Calculated properties

Within DFT-r2SCAN, Hf2V3Pt (space group R-3m, No. 166) is found to have a calculated energy band gap of 0.00 eV.
Within MACE-MPA-0 (machine-learned potential), ZrNi2B2 (space group I4/mmm, No. 139) is found to have a cell volume per atom of 10.5 Å³ per atom.
Within DFT-HSE06, ordered Sn0.25Ge0.75 (space group R-3m, No. 166) is found to have a cell volume per atom of 25.9 Å³ per atom.
V2MnRu2Ir (space group I4/mmm) was studied in PET-OMat-S (machine-learned potential) (remark: not the ground state), where its E_f equals -0.23 eV atom⁻¹.